First-principles data

orthorhombic Ge2 Mg1 Se3 (Immm)
functional: DFT-r2SCAN
Mg–Se nearest-neighbor distance: 2.75 Å
Ge–Se nearest-neighbor distance: 2.78 Å

orthorhombic Al2 Co1 O8 Te1 (Cmmm)
functional: r2SCAN+U
Co–O nearest-neighbor distance: 1.84 Å
Al–O nearest-neighbor distance: 1.86 Å
Te–O nearest-neighbor distance: 1.91 Å

triclinic C9H24CoNP2S (P-1)
functional: r2SCAN+rVV10
H–C nearest-neighbor distance: 1.09 Å
N–C nearest-neighbor distance: 1.17 Å
C–S nearest-neighbor distance: 1.64 Å
C–P nearest-neighbor distance: 1.82 Å
N–Co nearest-neighbor distance: 1.92 Å

MnPd3Zn4 (P4/mmm)
functional: DFT-r2SCAN
Pd–Zn nearest-neighbor distance: 2.61 Å
Mn–Zn nearest-neighbor distance: 2.66 Å